Computed values

Compound, Symmetry, System, Method, Result
Sr-Zn-Ga compound SrZn3Ga, "I4mm, No. 107", -, HSE06, density of states within about 0.2 eV of the Fermi level 0.349 states/eV per atom
SnAt2, R-3m, on the lattice of PbAt2, rVV10, electron effective mass 0.19 electron masses
Nb-Ag compound Nb5Ag2, "I4/mmm, No. 139", -, PBEsol, density of states within about 0.2 eV of the Fermi level 0.859 states/eV per atom
Cd3PbS2Te2, Pm, on the lattice of Cd3HgS2Te2, HSE06, calculated band gap 0.69 eV